First-principles data

compound; symmetry; system; method; remark; result
InGaZnO4 quenched into the amorphous state at 3 K ps⁻¹; -; "O atom (bonded to 2 In and 2 Zn; 3.20 Å from the defect) at interstitial H (charge +1; as a hydroxyl; nearest metals Ga at 2.2 Å, Zn at 2.4 Å, Zn at 2.4 Å, Zn at 2.5 Å and In at 2.7 Å)"; LAK on r2SCAN geometries; "such values missed their lab check; a learned potential made the glass"; electric quadrupole coupling constant C_Q of the O-17 nucleus 2.09 MHz
wurtzite GaN; P63mc; Zn-for-Ga substitution neighboring a vacancy on the Ga sublattice, total spin moment of 0 μB in the 0 charge state and 1 μB in the -1 charge state, with a metastable structure in the -1 charge state; DD-r2SCAN; "the same atoms are lower as another defect; such barriers missed their lab check, and real ones can be far lower"; "classical electron capture barrier at charge 0 from the configuration coordinate diagram 0.07 eV; Marcus-theory energy barrier to electron capture, initial charge 0 0.06 eV; height of the crossing point above the initial-state minimum in the configuration coordinate diagram, hole capture at q = -1 0.60 eV; ΔEb for h⁺ capture (Marcus), initial charge state -1 0.33 eV"
cubic gallium aluminum phosphide GaAl3P4; P-43m; As-for-Al substitution, atomically ordered alloy; G₀W₀@r2SCAN + r2SCAN relaxation energies; "not converged with the cell's size; not checked against measurements"; "ε(+1/+2) − Ev 1.09 eV; ε(0/+1) − Ev 1.55 eV"
Al(CH3)2Cl adsorbed on Cl-precovered (10.0 nm⁻²) Al-terminated Al3Ti(110); -; supercell area of 1.4 nm²; RPBE//rev-vdW-DF2; "the same calculation in rev-vdW-DF2 missed its lab check on clean surfaces; the surface itself rearranges; the layer rearranges into a lower form than its reference; an adsorbed state may be short-lived; may include a further rebuilding of the surface"; adsorption energy, with more negative values meaning stronger binding 4.66 eV